{"formula": "free pair of neutral phosphorus and palladium atoms", "case": "lowest-energy spin-unrestricted solution found", "xc": "scalar-relativistic r2SCAN", "net number of unpaired spins (0.6 Å apart)": 1, "net number of unpaired spins (0.7 Å apart)": 1, "net number of unpaired spins (0.8 Å apart)": 1, "net number of unpaired spins (0.9 Å apart)": 3, "net number of unpaired spins (1 Å apart)": 3, "net number of unpaired spins (1.1 Å apart)": 3}
{"formula": "free pair of neutral hydrogen and zirconium atoms", "case": "lowest-energy spin-unrestricted solution found", "xc": "scalar-relativistic CCSD(T)", "remark": "unlike r2SCAN's", "net number of unpaired spins (1.4 Å apart)": 1, "net number of unpaired spins (1.5 Å apart)": 1}
{"formula": "free pair of neutral zirconium and palladium atoms", "case": "lowest-energy spin-unrestricted solution found", "xc": "scalar-relativistic r2SCAN", "net number of unpaired spins (1.6 Å apart)": 2, "net number of unpaired spins (1.8 Å apart)": 2, "net number of unpaired spins (2 Å apart)": 2, "net number of unpaired spins (2.2 Å apart)": 2}
{"formula": "free pair of neutral silver and thallium atoms", "case": "lowest-energy spin-unrestricted solution found", "xc": "scalar-relativistic MP2", "remark": "unlike r2SCAN's", "net number of unpaired spins (1.6 Å apart)": 0.00}